DFT results

monoclinic Zr2WCo3AlGe2 (Pm) | DFT (PBEsol) | mean Zr-site bond distance (CN = 15) 2.946 angstrom